* La6Sn3N2 in I4/mmm: r2SCAN meta-GGA (remark: another defect is cheaper) formation energy of the most stable exchange antisite pair 4.93 eV
* CuKS3Zr in Cmcm, orthorhombic: r2SCAN meta-GGA formation energy of the most stable exchange antisite pair 2.23 eV
* Sr2PtTe in Fm-3m: r2SCAN meta-GGA formation energy of the most stable exchange antisite pair -0.28 eV
* CuHf4N2 in P63/mmc, hexagonal, elements: metals: r2SCAN meta-GGA formation energy of the most stable exchange antisite pair 2.89 eV
* Ni13Pd2 in P-1: r2SCAN meta-GGA formation energy of the most stable exchange antisite pair 0.01 eV
* chalcopyrite magnesium silicon arsenide in I-42d, tetragonal: r2SCAN+rVV10 formation energy of the most stable exchange antisite pair 1.75 eV
* AsCdPSn in Cc, monoclinic: r2SCAN+rVV10 formation energy of the most stable exchange antisite pair 0.87 eV
* AgMnSn in F-43m, cubic, elements: metals: r2SCAN meta-GGA formation energy of the most stable exchange antisite pair 0.61 eV
* BFe6Ge2 in P-62m, hexagonal: r2SCAN meta-GGA formation energy of the most stable exchange antisite pair 1.43 eV
* Au4Ca3 in R-3, rhombohedral: r2SCAN meta-GGA formation energy of the most stable exchange antisite pair 1.25 eV
* Fe5GeNi6 in P4/mmm, tetragonal, elements: metals: r2SCAN meta-GGA formation energy of the most stable exchange antisite pair -0.27 eV
* AuK3Sn4 in Pmmn, orthorhombic: r2SCAN meta-GGA formation energy of the most stable exchange antisite pair 1.30 eV
* VMnB3 in Cmcm: r2SCAN meta-GGA formation energy of the most stable exchange antisite pair 1.31 eV
* GeHg2Se4 in I-4, tetragonal: r2SCAN+rVV10 formation energy of the most stable exchange antisite pair 1.25 eV
* Rb2Sn2O3 in R-3m: r2SCAN+rVV10 formation energy of the most stable exchange antisite pair 1.27 eV
* ordered In0.5Al0.5N in P3m1, trigonal, elements: metals: r2SCAN meta-GGA formation energy of the most stable exchange antisite pair -1.01 eV